HSE06 run on wurtzite AlN, Li(Al)-H(i), charge 0, spin 1/2, about Cs symmetry, nucleus: Al with 4 N at 1.87 to 1.93 Å and 1 Li at 2.62 Å, 1.93 Å from the atom with the most spin (remark: the isotropic part lacks core polarization) finished: ²⁷Al Fermi contact coupling A_iso = -23.2 MHz, axial part b of the aluminum-27 hyperfine interaction (A∥ = A_iso + 2b) = 1.61 MHz